Simulation summary

At the rev-vdW-DF2 level, CH3NH* → CH3N* + H* on the Mo/Si-terminated (110) surface of tetragonal MoSi2 shows a nitrogen-hydrogen distance in the activated complex (bond being broken) of 1.32 Å, a TS imaginary mode frequency with a frozen slab (absolute value) of 970 cm^-1, a net Bader charge on the adsorbate in the activated complex of -1.10 e and a ZPE correction to the forward barrier of -0.19 eV.
According to rev-vdW-DF2, the reaction NH3* → NH2* + H* on Si-terminated TaSi2(10-12) precovered with 7.9 N per nm² (1.53 nm² cell) (remark: the barrier may be too high, as the path starts above the reactants' lowest state; the surface itself rearranges; the layer rearranges into a higher form than its reference, and a lower one may exist; the search may have missed a lower arrangement of the layer; may include a further rebuilding of the surface) has a nitrogen-hydrogen distance in the activated complex (bond being broken) of 1.40 Å, a TS imaginary mode frequency with a frozen slab (absolute value) of 1204 cm^-1, a net Bader charge on the adsorbate in the activated complex of -0.44 e and a ZPE correction to the forward barrier of -0.16 eV.